formula; system; method; remark; antimony-121 hyperfine interaction tensor eigenvalue of least magnitude [MHz]; principal component of the ¹²¹Sb hyperfine A tensor with the middle absolute value [MHz]; largest-magnitude principal value of the ¹²¹Sb hyperfine tensor [MHz]
Si; Te–Sb complex (Te_Si–Sb_Si), charge 0, spin 1/2, about C3v symmetry, nucleus: Sb with 3 Si at 2.54 Å and 1 Te at 3.25 Å, part of the defect, 4.05 Å from the atom with the most spin; HSE06; "the cell is far too small for this state; rough, as it's sensitive to the k-mesh; the isotropic part lacks core polarization"; -10.9; -16.4; -16.4